Relaxed structures from a DFT study of these cases:
- a regular Si-Si bond with added H and Cl near the interface of Si4O5N2 on Si(001)
- a regular Si-Si bond near the interface of Si4O5N2 on Si(001)

They can include metastable forms and reference structures, such as a clean host or a free molecule. Learned potentials proposed many of the starting structures, and made any amorphous part.

A periodic cell (ClH7N22O54Si154, charge -1, net moment 1 μB), relaxed in r2SCAN:
238
Lattice="11.5491 0 0 0 11.5491 0 -0.5436 -0.5228 28.8671" pbc="T T T"
O 10.909 7.291 0.154
O 0.406 11.346 0.273
O 3.308 11.325 0.304
Si 10.312 11.414 0.49
Si 9.296 3.839 0.579
O 5.157 6.02 0.584
Si 4.572 7.527 0.648
Si 4.947 11.245 0.629
Si 2.204 3.559 0.652
Si 5.21 3.285 0.829
Si 9.465 7.445 1.001
Si 2.273 7.589 1.004
Si 1.851 11.352 1.105
Si 9.561 1.78 1.801
O 5.555 8.072 1.826
Si 9.551 9.582 1.948
Si 5.476 5.237 2.036
Si 1.787 5.527 2.005
Si 5.49 1.452 2.126
Si 1.837 1.826 2.218
Si 9.367 5.516 2.227
Si 5.533 9.661 2.285
Si 1.821 9.426 2.367
Si 7.585 1.725 3.249
Si 11.354 1.859 3.397
Si 7.384 5.615 3.414
Si 11.4 5.564 3.409
Si 7.618 9.657 3.379
Si 3.643 5.564 3.488
Si 11.339 9.459 3.5
Si 3.697 1.728 3.616
Si 3.687 9.57 3.732
Si 7.489 3.656 4.723
Si 7.498 7.618 4.7
Si 7.585 -0.059 4.808
Si 11.377 3.71 4.839
Si 11.354 7.502 4.798
Si 11.364 11.451 4.774
Si 3.691 3.693 4.897
Si 3.691 7.515 4.862
Si 3.643 11.455 5.042
Si 9.414 3.715 6.139
Si 9.409 7.537 6.122
Si 1.668 -0.108 6.245
Si 5.659 -0.111 6.214
Si 9.478 -0.099 6.183
Si 1.74 3.695 6.22
Si 5.635 3.691 6.197
Si 1.731 7.541 6.175
Si 5.634 7.565 6.169
Si 9.457 1.814 7.543
Si 5.637 5.638 7.535
Si 9.423 5.638 7.522
Si 1.709 9.479 7.523
Si 5.614 9.488 7.535
Si 9.448 9.48 7.488
Si 1.72 1.797 7.595
Si 5.618 1.792 7.572
Si 1.74 5.637 7.564
Si 3.674 1.776 8.904
Si 7.537 1.804 8.907
Si 11.36 1.801 8.94
Si 7.531 5.645 8.921
Si 11.353 5.645 8.915
Si 3.691 5.651 8.906
Si 3.648 9.502 8.861
Si 7.543 9.488 8.883
Si 11.355 9.494 8.889
Si 7.529 -0.131 10.238
Si -0.181 -0.143 10.283
Si 3.656 -0.149 10.256
Si -0.174 3.715 10.288
Si 3.682 3.697 10.253
Si 7.524 3.716 10.267
Si -0.176 7.6 10.266
Si 3.655 7.606 10.254
Si 7.53 7.582 10.267
Si 5.596 -0.139 11.58
Si 9.429 -0.115 11.618
Si 1.769 3.679 11.629
Si 5.598 3.717 11.619
Si 9.439 3.687 11.617
Si 9.46 7.615 11.618
Si 5.583 7.664 11.6
Si 1.756 -0.153 11.654
Si 1.743 7.583 11.652
Si 5.602 1.752 12.949
Si 9.513 5.641 12.882
Si 5.521 5.713 12.874
Si 1.746 1.766 13.034
Si 9.423 1.778 13.016
Si 1.759 5.608 12.964
Si 9.391 9.545 12.999
Si 5.644 9.573 13.037
Si 1.792 9.497 13.061
Si 7.52 5.791 14.046
Si 3.723 1.778 14.345
Si -0.164 5.469 14.317
Si -0.233 9.49 14.3
Si -0.211 1.719 14.391
Si 7.478 1.732 14.37
Si 3.663 5.695 14.354
Si 3.77 9.523 14.444
Si 7.542 9.645 14.501
Si 7.334 3.865 15.277
Si -0.193 7.477 15.476
Si 7.507 7.567 15.588
Si 3.711 3.717 15.662
Si -0.234 -0.206 15.769
Si 3.733 -0.068 15.793
Si -0.278 3.569 15.832
Si 3.781 7.585 15.818
Si 7.605 -0.006 16.06
H 1.736 9.591 16.383
Si 9.058 3.854 16.75
Si 1.664 8.12 16.689
Si 5.638 4.451 16.802
Si 9.462 7.111 16.772
H 1.633 1.669 16.889
Si 5.762 6.811 16.95
Si 1.71 0.142 16.993
Si 1.819 3.686 17.038
Si 5.557 -0.027 17.314
N 9.261 5.438 17.385
Si 9.672 -0.033 17.481
Cl 2.016 5.674 17.742
O 8.302 2.764 17.8
O 5.332 10.112 18.201
O 1.193 8.211 18.256
O 6.041 3.951 18.353
N 9.749 7.621 18.424
N 5.643 1.339 18.468
O 2.192 3.127 18.529
O 6.261 6.983 18.512
O 9.491 10.226 18.459
O 10.249 1.104 18.564
Si 6.897 2.595 18.624
Si 9.657 5.99 18.931
Si 1.82 -0.054 19.409
Si 9.386 8.931 19.426
O 11.054 5.378 19.459
Si 4.407 9.934 19.549
N 3.545 -0.107 19.624
O 3.374 8.674 19.577
Si 1.753 8.448 19.732
Si 4.543 1.296 19.843
Si 7.119 7.06 19.887
N 7.796 8.657 20.015
Si 10.831 1.292 20.086
N 1.008 1.406 20.09
O 7.406 2.314 20.129
Si 1.944 2.905 20.107
N 8.449 5.904 20.119
N 1.188 10.046 20.19
O 1.308 7.098 20.614
N 3.487 2.452 20.708
O 7.578 -0.32 20.801
O 1.339 4.277 20.848
Si 0.427 5.677 20.757
O 10.37 9.017 20.772
O 5.406 9.694 20.8
O 10.138 2.507 20.913
H 6.127 6.847 20.943
O 10.499 -0.02 20.964
Si 7.01 9.735 21.064
Si 7.071 1.162 21.245
Si -0.155 10.216 21.244
N 5.4 1.104 21.38
Si 9.009 5.634 21.719
N 10.757 5.841 22.012
Si 3.922 1.519 22.147
H 3.009 0.374 22.167
O 8.613 4.152 22.241
Si 9.251 2.672 22.283
O 8.01 1.634 22.473
O 8.109 6.696 22.55
O 7.305 9.265 22.602
O 0.447 10.399 22.747
Si 7.23 7.809 23.314
O 5.642 7.417 23.366
O 10.185 2.447 23.574
O 3.96 2.009 23.698
H 1.269 4.723 23.737
Si 10.967 6.153 23.701
O 10.813 7.742 24.048
Si 0.982 10.899 24.219
H 7.071 4.385 24.313
N 0.865 5.455 24.306
O 3.226 8.086 24.338
O 2.497 -0.079 24.415
O 9.654 5.535 24.45
O 0.061 0.578 24.707
Si 4.707 7.504 24.686
N 7.84 7.742 24.915
Si 3.576 1.013 24.963
Si 10.468 1.681 24.966
N 7.111 4.946 25.153
N 0.873 9.476 25.152
Si 8.388 6.077 25.311
Si 10.899 8.743 25.331
O 4.907 0.234 25.446
O 4.6 6.015 25.363
O 9.789 9.914 25.409
O 9.182 0.919 25.588
Si 2.199 8.498 25.551
N 5.38 8.607 25.819
O 10.947 2.807 26.002
Si 1.353 5.543 25.965
Si 7.061 8.819 26.032
N 7.273 10.54 26.021
O 3.029 1.934 26.171
Si 5.735 5.133 26.157
O 1.816 7.07 26.216
Si 8.899 11.008 26.233
O 2.482 4.46 26.381
Si 5.939 -0.099 26.67
O 10.865 7.902 26.703
O 2.968 9.378 26.654
N 5.103 3.662 26.784
N 8.869 6.137 26.937
Si 3.408 3.285 27.024
N 0.012 5.258 27.01
Si 4.46 9.091 27.176
O 6.492 1.287 27.301
Si -0.391 3.625 27.371
O 6.295 6.025 27.403
Si 10.455 6.503 27.422
O 7.46 8.367 27.545
O 9.237 11.006 27.82
Si 6.089 2.747 27.926
Si 7.627 6.781 27.945
N 5.113 10.519 27.891
O 0.749 2.83 28.178
O 4.376 7.867 28.206
O 7.46 3.436 28.437
O 9.924 3.625 28.378
H 1.209 7.324 28.518
N 3.204 2.997 28.735

A periodic cell (ClH7N22O54Si154), relaxed in r2SCAN:
238
Lattice="11.5491 0 0 0 11.5491 0 -0.5436 -0.5228 28.8671" pbc="T T T"
O 10.899 7.298 0.129
O 3.297 11.33 0.309
O 0.388 11.355 0.28
Si 9.291 3.848 0.543
Si 10.293 11.423 0.479
Si 2.191 3.564 0.631
O 5.138 6.031 0.571
Si 4.558 7.541 0.633
Si 4.939 11.258 0.612
Si 5.191 3.291 0.802
Si 9.459 7.45 0.977
Si 2.259 7.593 0.996
Si 1.838 11.356 1.102
Si 9.552 1.794 1.788
O 5.539 8.076 1.821
Si 9.543 9.582 1.935
Si 5.463 5.242 2.015
Si 1.783 5.53 2.001
Si 5.478 1.466 2.114
Si 1.829 1.834 2.21
Si 9.371 5.52 2.204
Si 5.524 9.667 2.269
Si 1.808 9.428 2.359
Si 7.576 1.726 3.241
Si 11.344 1.865 3.388
Si 7.382 5.609 3.393
Si 11.394 5.562 3.405
Si 7.608 9.655 3.367
Si 3.639 5.565 3.483
Si 11.327 9.459 3.491
Si 3.688 1.73 3.608
Si 3.678 9.571 3.72
Si 7.487 3.655 4.711
Si 7.489 7.614 4.682
Si 7.574 -0.062 4.795
Si 11.368 3.707 4.837
Si 11.344 7.502 4.789
Si 11.352 11.453 4.759
Si 3.688 3.691 4.893
Si 3.687 7.517 4.852
Si 3.631 11.454 5.03
Si 9.404 3.705 6.141
Si 9.397 7.537 6.114
Si 1.656 -0.108 6.23
Si 9.467 -0.101 6.17
Si 1.735 3.688 6.214
Si 5.634 3.677 6.193
Si 1.724 7.538 6.164
Si 5.631 7.561 6.161
Si 5.648 11.431 6.198
Si 9.444 1.798 7.548
Si 5.639 5.632 7.529
Si 9.408 5.634 7.518
Si 1.697 9.48 7.512
Si 5.607 9.487 7.528
Si 9.434 9.483 7.487
Si 1.712 1.786 7.59
Si 5.616 1.772 7.57
Si 1.734 5.633 7.555
Si 3.638 9.502 8.847
Si 3.669 1.759 8.897
Si 7.526 1.765 8.921
Si 11.353 1.786 8.936
Si 3.688 5.639 8.891
Si 7.523 5.636 8.927
Si 11.343 5.637 8.903
Si 7.527 9.495 8.886
Si 11.346 9.491 8.881
Si 3.675 3.684 10.236
Si -0.185 7.593 10.249
Si 3.65 7.603 10.23
Si -0.186 -0.155 10.289
Si 3.649 -0.162 10.26
Si 7.513 -0.154 10.297
Si -0.186 3.703 10.272
Si 7.511 3.688 10.254
Si 7.521 7.589 10.257
Si 5.554 -0.154 11.639
Si 1.762 3.667 11.61
Si 5.587 3.692 11.607
Si 9.426 3.652 11.596
Si 1.737 7.567 11.63
Si 9.452 7.613 11.606
Si 5.572 7.667 11.586
Si 1.753 -0.164 11.663
Si 9.445 -0.148 11.66
Si 9.468 5.621 12.821
Si 5.526 5.703 12.825
Si 1.745 5.595 12.938
Si 1.737 1.765 13.033
Si 5.553 1.765 12.994
Si 9.431 1.768 13.033
Si 1.793 9.469 13.056
Si 5.605 9.53 13.088
Si 9.438 9.501 13.053
Si 7.503 5.782 14.022
Si -0.224 5.446 14.225
Si 3.683 5.682 14.286
Si -0.193 1.72 14.414
Si 7.469 1.731 14.361
Si 3.663 1.819 14.414
Si -0.163 9.427 14.377
Si 3.702 9.465 14.505
Si 7.545 9.63 14.493
Si 7.312 3.865 15.266
Si -0.135 7.37 15.506
Si 7.517 7.556 15.572
Si 3.598 3.816 15.723
Si -0.192 -0.224 15.78
Si 3.726 -0.095 15.794
Si -0.279 3.621 15.813
Si 3.724 7.48 15.853
Si 7.613 -0.01 16.037
Si 9.05 3.865 16.729
Si 5.606 4.454 16.779
Si 9.476 7.088 16.751
Si 5.769 6.807 16.934
Si 1.674 6.885 16.908
Si 1.738 0.175 17.003
H 1.723 1.673 17.028
Si 1.688 4.376 17.04
Si 5.57 -0.041 17.289
Si 9.678 -0.029 17.449
N 9.265 5.434 17.392
O 8.285 2.768 17.763
O 1.364 7.85 18.21
O 5.346 10.111 18.187
O 6.013 3.954 18.328
N 5.64 1.343 18.414
N 9.768 7.637 18.389
O 9.502 10.238 18.428
O 10.226 1.128 18.512
O 1.967 3.7 18.524
O 6.269 6.983 18.492
Si 6.885 2.608 18.59
Si 9.679 6.013 18.927
Si 1.829 -0.064 19.338
O 11.109 5.438 19.434
Si 9.392 8.945 19.391
Si 4.42 9.936 19.536
N 3.546 -0.106 19.599
O 3.409 8.664 19.553
Si 1.8 8.368 19.672
Si 4.53 1.308 19.771
N 1.026 1.476 19.932
Si 7.128 7.098 19.867
Si 10.846 1.316 20.019
Si 1.881 3.028 20
N 7.8 8.699 19.968
N 1.177 9.985 20.04
O 7.38 2.34 20.098
N 8.466 5.946 20.108
N 3.458 2.522 20.552
O 1.343 7.093 20.655
O 10.368 9.018 20.739
O 7.55 -0.279 20.783
Si 0.422 5.699 20.79
O 5.412 9.722 20.793
O 10.589 -0.015 20.889
O 10.128 2.496 20.875
O 1.298 4.286 20.941
H 6.147 6.939 20.93
Si 7.02 9.761 21.042
Si 7.036 1.202 21.223
H 4.233 3.978 21.171
Si -0.113 10.188 21.166
N 5.351 1.167 21.326
Si 8.998 5.659 21.713
Cl 4.678 4.937 21.979
N 10.737 5.882 22.005
H 2.88 0.491 22.057
Si 3.862 1.575 22.073
Si 9.243 2.681 22.249
O 8.623 4.166 22.204
O 7.981 1.667 22.445
O 8.087 6.7 22.555
O 7.336 9.286 22.572
O 0.529 10.37 22.654
Si 7.229 7.84 23.302
O 5.635 7.484 23.356
O 10.17 2.448 23.539
O 3.929 2.014 23.635
H 1.505 5.109 23.634
Si 10.949 6.18 23.695
O 10.754 7.775 24.015
Si 0.993 10.884 24.15
H 7.013 4.454 24.263
N 0.845 5.488 24.302
O 3.209 8.1 24.327
O 2.501 -0.079 24.362
O 9.652 5.548 24.455
O 0.042 0.553 24.608
Si 4.696 7.533 24.673
Si 3.563 1.028 24.915
Si 10.478 1.674 24.919
N 7.829 7.766 24.907
N 7.094 4.965 25.133
N 0.861 9.477 25.109
O 4.591 6.043 25.346
Si 8.371 6.095 25.293
Si 10.88 8.758 25.305
O 4.899 0.266 25.417
O 9.776 9.928 25.41
Si 2.184 8.508 25.542
O 9.194 0.933 25.575
N 5.365 8.633 25.814
O 10.992 2.783 25.961
Si 1.343 5.565 25.954
Si 7.047 8.84 26.024
N 7.262 10.562 26.012
O 3.016 1.954 26.123
Si 5.72 5.155 26.136
O 1.83 7.084 26.237
Si 8.889 11.029 26.221
O 2.47 4.482 26.379
Si 5.924 -0.074 26.645
O 2.947 9.405 26.64
O 10.863 7.902 26.672
N 5.087 3.68 26.767
N 8.847 6.152 26.923
Si 3.393 3.296 26.992
N -0.012 5.26 26.974
Si 4.439 9.117 27.161
O 6.483 1.308 27.284
Si -0.402 3.62 27.324
O 6.275 6.038 27.394
Si 10.438 6.509 27.393
O 7.442 8.385 27.54
O 9.22 11.026 27.813
Si 6.072 2.766 27.902
Si 7.608 6.796 27.928
N 5.093 10.548 27.874
O 0.72 2.841 28.176
O 4.357 7.901 28.206
O 9.887 3.604 28.305
O 7.427 3.459 28.45
H 1.189 7.318 28.512
N 3.185 2.995 28.71

A periodic cell (ClH7N22O54Si154), relaxed in r2SCAN:
238
Lattice="11.5491 0 0 0 11.5491 0 -0.5436 -0.5228 28.8671" pbc="T T T"
O 10.916 7.296 0.168
O 0.403 11.341 0.3
O 3.313 11.317 0.327
Si 10.308 11.412 0.498
Si 2.204 3.551 0.647
Si 9.303 3.842 0.58
O 5.161 6.019 0.592
Si 4.955 11.248 0.627
Si 4.58 7.529 0.653
Si 5.209 3.281 0.824
Si 9.471 7.442 1.008
Si 2.28 7.579 1.014
Si 1.853 11.342 1.12
Si 9.568 1.782 1.811
O 5.563 8.065 1.838
Si 5.48 5.23 2.037
Si 1.797 5.515 2.016
Si 9.558 9.574 1.962
Si 5.496 1.453 2.132
Si 1.845 1.82 2.227
Si 9.378 5.512 2.236
Si 5.543 9.656 2.287
Si 1.826 9.413 2.378
Si 7.592 1.71 3.263
Si 11.362 1.848 3.41
Si 11.41 5.547 3.424
Si 7.393 5.597 3.422
Si 7.624 9.643 3.392
Si 3.654 5.548 3.5
Si 11.346 9.444 3.512
Si 3.705 1.714 3.626
Si 3.697 9.555 3.739
Si 7.505 3.638 4.734
Si 7.505 7.599 4.707
Si 7.591 -0.077 4.82
Si 11.364 7.485 4.808
Si 11.372 11.436 4.781
Si 3.708 3.674 4.912
Si 11.388 3.692 4.856
Si 3.705 7.498 4.869
Si 3.652 11.437 5.05
Si 9.417 7.515 6.132
Si 1.756 3.669 6.234
Si 5.653 3.657 6.215
Si 9.425 3.688 6.159
Si 1.744 7.517 6.183
Si 5.646 7.538 6.181
Si 5.668 11.413 6.224
Si 9.487 11.428 6.192
Si 1.678 11.421 6.251
Si 9.43 5.614 7.54
Si 1.72 9.458 7.53
Si 5.625 9.461 7.546
Si 9.456 9.459 7.504
Si 1.736 1.767 7.609
Si 5.64 1.754 7.597
Si 9.467 1.782 7.564
Si 1.756 5.613 7.577
Si 5.659 5.61 7.553
Si 3.691 1.738 8.92
Si 7.557 1.749 8.944
Si 3.709 5.616 8.916
Si 7.546 5.612 8.949
Si 11.366 5.615 8.925
Si 3.659 9.476 8.866
Si 7.548 9.458 8.899
Si 11.369 9.464 8.898
Si 11.376 1.766 8.952
Si -0.162 -0.178 10.297
Si -0.161 3.678 10.292
Si 3.698 3.66 10.263
Si 7.542 3.671 10.286
Si -0.162 7.57 10.273
Si 3.672 7.579 10.255
Si 7.546 7.558 10.286
Si 3.674 11.361 10.275
Si 7.544 11.361 10.293
Si 5.594 -0.175 11.634
Si 1.782 3.64 11.636
Si 9.462 3.631 11.63
Si 5.611 3.671 11.633
Si 5.594 7.639 11.614
Si 9.479 7.581 11.637
Si 1.774 -0.192 11.671
Si 9.466 -0.2 11.661
Si 1.76 7.541 11.656
Si 9.519 5.599 12.869
Si 5.544 5.676 12.864
Si 1.756 1.727 13.048
Si 5.586 1.729 13.002
Si 9.429 1.71 13.021
Si 1.764 5.566 12.967
Si 1.81 9.449 13.073
Si 5.656 9.524 13.087
Si 9.478 9.467 13.085
Si 7.537 5.76 14.038
Si -0.174 5.431 14.299
Si 3.687 5.658 14.328
Si -0.205 1.607 14.383
Si 7.49 1.705 14.384
Si 3.697 1.772 14.414
Si -0.124 9.358 14.427
Si 3.746 9.485 14.475
Si 7.582 9.616 14.516
Si 7.323 3.845 15.281
Si -0.014 7.334 15.634
Si 7.59 7.535 15.576
Si 11.195 3.488 15.748
Si 3.662 3.748 15.731
Si -0.177 -0.288 15.822
Si 3.743 -0.116 15.831
Si 3.835 7.529 15.81
Si 7.627 -0.024 16.073
Si 9.048 3.85 16.751
Si 5.637 4.454 16.808
Si 9.536 7.079 16.779
Si 5.835 6.805 16.924
H 1.719 1.633 16.973
Si 1.639 3.876 16.958
H 1.364 5.437 16.961
Si 1.746 0.127 17.056
Si 1.912 7.116 17.093
Si 5.58 -0.037 17.338
N 9.311 5.413 17.409
Si 9.689 -0.046 17.493
O 8.31 2.747 17.789
O 1.326 8.161 18.217
O 5.349 10.134 18.259
N 5.644 1.365 18.441
O 6.063 3.97 18.352
N 9.751 7.631 18.429
O 10.26 1.111 18.549
O 1.818 3.486 18.518
O 6.364 6.998 18.466
O 9.469 10.234 18.48
Si 6.906 2.607 18.618
Cl 3.275 6.031 18.572
Si 9.689 6 18.951
Si 1.827 -0.017 19.428
O 11.132 5.457 19.45
Si 9.378 8.936 19.441
N 3.55 -0.054 19.641
Si 4.42 9.993 19.613
Si 1.773 8.476 19.75
O 3.379 8.761 19.685
Si 4.532 1.363 19.806
Si 7.14 7.068 19.885
N 7.793 8.673 20.043
Si 10.834 1.324 20.074
N 1.013 1.469 20.053
O 7.411 2.329 20.12
Si 1.883 3.019 20.069
N 8.479 5.918 20.133
N 1.156 10.071 20.146
N 3.464 2.554 20.59
O 1.277 7.18 20.672
O 7.558 -0.283 20.829
Si 0.436 5.736 20.805
O 10.357 9.041 20.785
O 10.124 2.531 20.901
O 1.327 4.331 20.949
H 6.118 6.83 20.906
O 5.415 9.75 20.863
O 10.515 0.016 20.961
Si 7.021 9.761 21.099
Si -0.159 10.237 21.236
Si 7.046 1.204 21.252
N 5.365 1.202 21.354
Si 9.012 5.654 21.74
N 10.748 5.875 22.031
H 2.905 0.543 22.108
Si 3.877 1.638 22.092
Si 9.246 2.689 22.282
O 8.618 4.173 22.257
O 7.987 1.673 22.479
O 8.099 6.713 22.558
O 7.331 9.291 22.632
O 0.466 10.415 22.731
Si 7.236 7.83 23.331
O 5.647 7.443 23.372
O 10.187 2.443 23.564
O 3.95 2.065 23.665
H 1.264 4.738 23.739
Si 10.966 6.171 23.719
O 10.811 7.757 24.073
Si 0.996 10.916 24.205
H 7.08 4.392 24.331
N 0.865 5.469 24.314
O 3.23 8.102 24.343
O 2.513 -0.055 24.377
O 9.653 5.547 24.464
O 0.071 0.588 24.705
Si 4.71 7.52 24.69
Si 3.583 1.048 24.926
N 7.842 7.753 24.932
Si 10.476 1.689 24.961
N 0.882 9.497 25.149
N 7.116 4.956 25.168
Si 8.39 6.09 25.324
Si 10.908 8.764 25.347
O 4.915 0.273 25.426
O 4.605 6.032 25.37
O 9.793 9.928 25.427
O 9.193 0.934 25.6
Si 2.202 8.513 25.552
N 5.382 8.621 25.829
O 10.955 2.823 25.993
Si 1.355 5.558 25.969
Si 7.063 8.833 26.046
N 7.274 10.555 26.028
O 3.033 1.956 26.146
Si 5.738 5.149 26.164
O 1.815 7.087 26.221
Si 8.9 11.024 26.241
O 2.485 4.479 26.398
Si 5.934 -0.079 26.657
O 10.876 7.924 26.724
O 2.966 9.389 26.663
N 5.104 3.676 26.793
Si 3.41 3.294 27.017
N 0.015 5.27 27.018
N 8.874 6.155 26.951
Si 4.459 9.104 27.18
O 6.495 1.3 27.301
Si -0.391 3.635 27.365
O 6.296 6.037 27.416
Si 10.462 6.52 27.431
O 7.458 8.383 27.563
O 9.234 11.017 27.833
Si 6.091 2.757 27.924
N 5.108 10.54 27.887
Si 7.629 6.795 27.953
O 0.74 2.832 28.184
O 4.378 7.888 28.224
O 9.921 3.627 28.373
O 7.454 3.442 28.462
H 1.216 7.306 28.527
N 3.202 2.988 28.733

A periodic cell (ClH7N22O54Si154), relaxed in r2SCAN:
238
Lattice="11.5491 0 0 0 11.5491 0 -0.5436 -0.5228 28.8671" pbc="T T T"
O 10.911 7.292 0.167
O 3.307 11.325 0.318
O 0.397 11.351 0.292
Si 10.303 11.418 0.492
Si 2.199 3.555 0.645
Si 9.298 3.844 0.571
O 5.152 6.022 0.585
Si 4.574 7.533 0.646
Si 4.949 11.25 0.619
Si 5.204 3.282 0.82
Si 9.465 7.448 1.003
Si 2.273 7.587 1.006
Si 1.848 11.351 1.111
Si 9.562 1.788 1.805
O 5.555 8.069 1.833
Si 5.473 5.235 2.031
Si 1.79 5.524 2.009
Si 9.551 9.581 1.954
Si 5.49 1.455 2.127
Si 1.837 1.827 2.223
Si 9.372 5.517 2.228
Si 5.535 9.662 2.279
Si 1.818 9.422 2.369
Si 7.586 1.721 3.256
Si 11.354 1.861 3.403
Si 7.386 5.607 3.414
Si 11.402 5.56 3.418
Si 7.616 9.654 3.382
Si 3.646 5.559 3.492
Si 11.338 9.457 3.505
Si 3.698 1.725 3.617
Si 3.688 9.566 3.729
Si 7.496 3.65 4.728
Si 7.497 7.613 4.697
Si 7.583 -0.064 4.811
Si 11.378 3.705 4.85
Si 11.354 7.5 4.803
Si 11.363 11.45 4.774
Si 3.698 3.687 4.902
Si 3.696 7.511 4.858
Si 3.642 11.45 5.037
Si 9.406 7.537 6.129
Si 1.67 -0.109 6.24
Si 9.477 -0.102 6.185
Si 1.748 3.686 6.224
Si 5.641 3.673 6.204
Si 9.415 3.704 6.154
Si 1.736 7.535 6.173
Si 5.636 7.555 6.169
Si 5.656 11.43 6.209
Si 5.647 5.628 7.539
Si 9.418 5.633 7.532
Si 1.713 9.479 7.517
Si 5.611 9.481 7.53
Si 9.444 9.484 7.503
Si 1.728 1.785 7.599
Si 5.624 1.77 7.582
Si 9.455 1.799 7.563
Si 1.747 5.631 7.566
Si 3.681 1.758 8.912
Si 7.534 1.768 8.933
Si 11.37 1.786 8.944
Si 3.699 5.639 8.905
Si 7.53 5.632 8.938
Si 11.357 5.639 8.913
Si 3.65 9.501 8.856
Si 7.525 9.492 8.888
Si 11.367 9.492 8.886
Si 3.664 7.605 10.242
Si -0.163 -0.155 10.294
Si 3.664 -0.165 10.271
Si 7.507 -0.159 10.296
Si -0.171 3.702 10.279
Si 3.689 3.684 10.251
Si 7.518 3.688 10.273
Si -0.16 7.597 10.256
Si 7.525 7.588 10.26
Si 9.448 -0.182 11.63
Si 9.443 3.64 11.602
Si 1.775 3.675 11.622
Si 5.593 3.703 11.633
Si 9.466 7.615 11.589
Si 5.584 7.675 11.599
Si 1.775 -0.166 11.679
Si 5.559 -0.137 11.663
Si 1.758 7.574 11.65
Si 9.496 5.63 12.799
Si 5.533 5.718 12.85
Si 9.411 1.716 12.995
Si 1.751 1.771 13.038
Si 5.541 1.784 13.035
Si 1.777 5.6 12.959
Si 9.458 9.487 13.047
Si 1.811 9.475 13.085
Si 5.625 9.542 13.099
Si 7.54 5.8 14.001
Si -0.206 5.461 14.214
Si -0.214 1.63 14.346
Si 3.699 5.733 14.336
Si 7.481 1.717 14.369
Si -0.157 9.409 14.394
Si 3.644 1.881 14.473
Si 3.733 9.52 14.524
Si 7.576 9.637 14.493
Si 7.388 3.873 15.223
Si -0.111 7.35 15.547
Si 11.132 3.542 15.629
Si 7.566 7.56 15.555
Si -0.184 -0.24 15.803
Si 3.727 -0.022 15.828
Si 3.727 3.883 15.794
Si 3.753 7.547 15.895
Si 7.626 -0.017 16.055
H 0.734 3.624 16.568
Si 9.065 3.84 16.721
Si 5.76 4.479 16.752
Si 9.496 7.061 16.773
Si 5.829 6.828 16.916
Si 1.697 6.952 16.988
H 1.937 9.687 17.114
Si 1.768 11.169 17.058
Si 5.578 -0.031 17.31
N 9.334 5.394 17.41
Si 9.688 -0.046 17.479
Si 2.444 4.728 17.599
O 8.342 2.696 17.726
O 5.357 10.116 18.2
O 6.159 3.957 18.292
O 1.307 7.828 18.319
N 5.66 1.353 18.43
O 6.413 7.012 18.44
N 9.767 7.615 18.409
O 10.259 1.099 18.542
O 1.862 3.51 18.534
O 9.495 10.216 18.452
Si 6.948 2.574 18.581
Si 9.731 5.987 18.948
Cl 3.743 5.596 19.04
Si 1.846 -0.058 19.395
Si 9.403 8.922 19.421
O 11.169 5.458 19.472
N 3.57 -0.097 19.615
O 3.407 8.685 19.584
Si 4.431 9.943 19.553
Si 4.551 1.324 19.798
Si 1.806 8.373 19.752
Si 7.176 7.054 19.865
N 1.04 1.439 20.007
N 7.823 8.657 20.029
Si 10.861 1.295 20.054
O 7.455 2.292 20.084
Si 1.903 2.987 20.083
N 8.511 5.906 20.123
N 1.197 9.994 20.117
N 3.478 2.498 20.602
O 7.578 -0.315 20.803
Si 0.457 5.701 20.847
O 1.354 7.114 20.762
O 10.387 9.004 20.763
O 5.427 9.704 20.804
O 10.565 -0.028 20.926
O 10.161 2.496 20.898
H 6.144 6.809 20.875
O 1.322 4.275 20.988
Si 7.029 9.735 21.072
Si 7.077 1.175 21.222
Si -0.115 10.189 21.209
N 5.399 1.169 21.338
Si 9.019 5.635 21.735
N 10.749 5.854 22.045
H 2.971 0.46 22.108
Si 3.908 1.586 22.088
O 8.626 4.146 22.23
Si 9.266 2.667 22.266
O 8.015 1.642 22.452
O 8.092 6.685 22.552
O 7.317 9.266 22.61
O 0.502 10.386 22.706
Si 7.229 7.808 23.317
O 5.639 7.423 23.364
O 10.193 2.443 23.561
O 3.959 2.04 23.654
Si 10.961 6.156 23.729
H 1.25 4.715 23.751
O 10.803 7.742 24.08
Si 1 10.898 24.188
H 7.077 4.377 24.336
N 0.863 5.458 24.318
O 3.225 8.093 24.337
O 2.512 -0.066 24.379
O 9.646 5.529 24.466
O 0.064 0.568 24.673
Si 4.706 7.511 24.684
Si 3.583 1.037 24.922
N 7.835 7.744 24.92
Si 10.483 1.678 24.951
N 0.877 9.487 25.141
N 7.109 4.949 25.168
Si 8.383 6.082 25.322
Si 10.905 8.756 25.348
O 4.915 0.266 25.425
O 4.599 6.027 25.37
O 9.789 9.919 25.426
Si 2.199 8.505 25.547
O 9.197 0.928 25.592
N 5.379 8.618 25.818
O 10.972 2.806 25.986
Si 1.353 5.552 25.971
Si 7.06 8.83 26.032
N 7.272 10.552 26.019
O 3.031 1.952 26.137
Si 5.732 5.144 26.163
O 1.813 7.081 26.221
Si 8.898 11.02 26.235
O 2.481 4.473 26.399
Si 5.935 -0.082 26.654
O 10.876 7.92 26.728
O 2.963 9.384 26.655
N 5.1 3.671 26.79
N 8.869 6.154 26.948
Si 3.406 3.288 27.014
N 0.009 5.264 27.016
Si 4.458 9.101 27.17
O 6.494 1.297 27.299
Si -0.394 3.626 27.357
O 6.292 6.035 27.413
Si 10.457 6.514 27.43
O 7.454 8.382 27.551
O 9.227 11.018 27.828
Si 6.086 2.754 27.921
Si 7.623 6.796 27.947
N 5.105 10.537 27.881
O 0.733 2.829 28.185
O 4.378 7.887 28.216
O 9.908 3.615 28.352
O 7.444 3.446 28.461
H 1.209 7.314 28.52
N 3.197 2.986 28.729
